Computed values

- Sr3CaF8 in Pm-3m: r2SCAN density 4.068 g/cm³, mean distance to the nearest neighbour 2.429 Å, lattice constant a 5.705 Å, mean distance from Ca to its 8 nearest neighbours 2.408 Å, mean distance from Sr to its 8 nearest neighbours 2.492 Å
- Zr₅Hg in P4/mmm: r2SCAN density 8.009 g/cm³, mean distance to the nearest neighbour 3.154 Å, lattice constant a 3.196 Å, lattice constant c 13.33 Å, mean distance from the Hg site to its 12 nearest neighbours 3.142 Å
- NbWMo₂Si₈ in Pmmm: r2SCAN density 7.016 g/cm³, mean distance to the nearest neighbour 2.611 Å, lattice constant a 3.216 Å, lattice constant b 6.450 Å, lattice constant c 7.911 Å, mean distance from the Nb site to its 10 nearest neighbours 2.655 Å
- Y₃Ir₂Cu in P4/mmm: r2SCAN density 9.759 g/cm³, mean distance to the nearest neighbour 2.957 Å, lattice constant a 3.397 Å, lattice constant c 10.54 Å, mean distance from the Cu site to its 14 nearest neighbours 3.195 Å
- BaSrCl4 in P4/mmm, 1 + 1 superlattice: r2SCAN density 3.306 g/cm³, mean distance to the nearest neighbour 3.076 Å, lattice constant a 5.059 Å, lattice constant c 7.197 Å, mean distance from Sr to its 8 nearest neighbours 3.062 Å, mean distance from Ba to its 8 nearest neighbours 3.148 Å
- CsRbPdH4 in Pmmm: HSE06 density 3.379 g/cm³, mean distance to the nearest neighbour 2.064 Å, lattice constant a 4.247 Å, lattice constant b 5.944 Å, lattice constant c 6.401 Å, mean distance from the H site to its first shell of neighbours 1.653 Å
- GeI2 in P3m1: r2SCAN+rVV10 density 5.085 g/cm³, mean distance to the nearest neighbour 3.000 Å, lattice constant a 4.222 Å, lattice constant c 20.72 Å, mean distance from the Ge site to its 6 nearest neighbours 3.000 Å
- VFeCoGa in F4̄3m, under biaxial strain of +0.8% in the (001) plane: r2SCAN (remark: doubtful) density 8.387 g/cm³, mean distance to the nearest neighbour 2.474 Å, shortest distance from Ga to its first shell of neighbours 2.474 Å, longest distance from Ga to its first shell of neighbours 2.474 Å, strain normal to the (001) plane -1.223 %